crystal; space group; case; theory; remark; formation energy [eV]
ordered Ta0.5Nb0.5Co2; F-43m, no. 216; neutral antisite Co on the Ta sublattice (Co(Ta)), 24-atom supercell, elemental reference states; GGA-PBE; doubtful: it includes the strain energy of another functional's geometry; 0.42